DFT results

DFT (r2SCAN) run on Hf₂ZrAu in P4₂/mmc, no. 131 finished: magnetic moment = 0.0 Bohr magnetons per atom
r²SCAN+U run on LiNiCoO₃ in C2/m, no. 12 finished: largest atomic magnetic moment = 1.65 Bohr magnetons, saturation magnetisation μ_0M_s = 0.00 T, lowest energy among non-FM spin configurations, referenced to FM = -80 meV per magnetic atom
hybrid DFT (HSE06) run on Rb₂Pt₃S₄ in Fmmm, no. 69 finished: computed band gap = 2.4 eV
DFT (r2SCAN) run on YNi₅ in P6/mmm, no. 191 finished: magnetic moment = 0.3 Bohr magnetons per atom
r²SCANh run on SrCa₂Ge₂O₇ in I4/mmm, no. 139 finished: formation enthalpy = -2.6 eV per atom
r²SCAN with independent particles and G0W0's gap, at 365 nm run on NaScP₂Se₆ in P3̄1c, no. 163, gap: G0W0, wavelength: 365, thickness: 500 finished: n at 365 nm (for ħω < direct Eg) = 2.97, birefringence Δn at 365 nm for a photon energy below the direct gap = 0.538
r²SCAN+rVV10 run on LuTaOTe₂ in R3̄m, no. 166 finished: ρ = 9.75 g/cm^3, cohesive energy = 5.82 eV per atom, electronic density of states at the Fermi level N(EF) = 0.122 per eV per atom
DFT (r2SCAN) run on NaCaScF6 in P3 finished: formation enthalpy = -4.0 eV per atom
r²SCAN+rVV10 run on Cs₂TiNbSe₆ in Cm, no. 8 finished: volume per atom = 30 Å^3/atom
r²SCAN+rVV10 run on La₂O(CN₂)₂ in C2/c, no. 15 finished: formation enthalpy = -1.5 eV per atom
r²SCAN+U run on LiVO2 in P63mc finished: ρ = 3.84 g/cm^3, energy above the convex hull of competing phases = 39 meV per atom [measured: LiVO2 (R-3m): density 4.4 g/cm³]
r²SCAN+U run on KNa₂Ni₃O₆ in Cm, no. 8 finished: formation enthalpy = -1.3 eV per atom
hybrid DFT (HSE06) run on Sr₂CaMgSn₂ in P2₁/m, no. 11 finished: volume per atom = 32 Å^3/atom
r²SCANh run on AgFe(CO₃)₂ in R3̄, no. 148 finished: computed smallest valence-to-conduction band separation at the same k-point = 2.28 eV, ρ = 4.37 g/cm^3
r²SCAN+rVV10 run on Ba4CaCdBi4 in I222 finished: ρ = 6.26 g/cm^3, energy above the convex hull of competing phases = 25 meV per atom, cohesive energy = 3.30 eV per atom
DFT (r2SCAN) run on CeThN3 in R-3m finished: formation enthalpy = -1.5 eV per atom
DD-r²SCANH with spin-orbit coupling run on Cs₂ZrF₆ in P3̄m1, no. 164 finished: DD-r²SCANH Eg(min. direct) − Eg(fundamental) = 0.00 eV
DFT (r2SCAN) run on Li₇Si₂O₆(AsO₄) in Pmn2₁, no. 31 finished: formation enthalpy = -2.5 eV per atom
hybrid DFT (HSE06) run on LiAgTe in I4/mmm, no. 139 finished: computed smallest valence-to-conduction band separation at the same k-point = 2.71 eV
r²SCAN+U run on Ba5Mo2Tc2O15 in P-3m1 finished: computed smallest valence-to-conduction band separation at the same k-point = 1.25 eV
r²SCAN+rVV10 run on TlGe₃TaO₉ in P6̄c2, no. 188 finished: computed smallest valence-to-conduction band separation at the same k-point = 4.35 eV
hybrid DFT (HSE06) run on RbAg₂Cl₃ in Cmc2₁, no. 36 finished: formation enthalpy = -1.1 eV per atom
DFT (r2SCAN) run on Ni₂Au₇P in P6₃/mmc, no. 194 finished: magnetic moment = 0.0 Bohr magnetons per atom
hybrid DFT (HSE06) run on LiPdRhI6 in Fdd2 finished: computed smallest valence-to-conduction band separation at the same k-point = 1.21 eV
r²SCAN+rVV10 run on CuAuBr4 in P-1 finished: magnetic moment = 0.0 Bohr magnetons per atom
DFT (r2SCAN) run on K₂CuFeF₆ in I4/mmm, no. 139 finished: computed band gap = 0.0 eV
PBE0 run on Cs₂NaLuCl₆ double perovskite in Fm3̄m, no. 225 finished: computed smallest valence-to-conduction band separation at the same k-point = 7.46 eV, ρ = 3.60 g/cm^3, energy above the convex hull of competing phases = -23 meV per atom
DFT (PBE) run on Mg₁₁Bi₈ in P3̄m1, no. 164 finished: magnetic moment = 0.0 Bohr magnetons per atom
r²SCAN+U run on Li7Mo8O16 in Cm (remark: the magnetic order is undecided) finished: magnetic moment = 0.0 Bohr magnetons per atom
DFT (PBEsol) run on Ti₂Ta₅Ga₃C₄ in P6₃/mmc, no. 194 finished: magnetic moment = 0.0 Bohr magnetons per atom
DFT (r2SCAN) run on BaPd₂Si₂ in I4/mmm, no. 139 finished: B0 = 55 GPa
DFT (PBE) run on Ba2V5O9 in P4/mmm, no spin finished: formation enthalpy = -2.5 eV per atom